* calcium cobalt phosphide CaCo₅P₃ [No. 63]: r2SCAN maximum atomic magnetic moment μ_max 1.14 Bohr magnetons, saturation magnetisation μ_0M_s 0.00 T, absolute spin polarisation at the Fermi level 0.00 %, energetic preference for ferromagnetism over the lowest-lying alternative ordering -6 meV per magnetic atom
* Mg₃SrGeN₄ [No. 8]: r2SCAN formation energy -0.83 eV per atom
* CuSbSe [No. 60], (100) surface: r2SCAN γ_surf 0.33 J m-2
* Nd3Ni2Sn7 [Cmmm]: r2SCAN (remark: 4f moments left out) magnetization M 0.00 μ_B/atom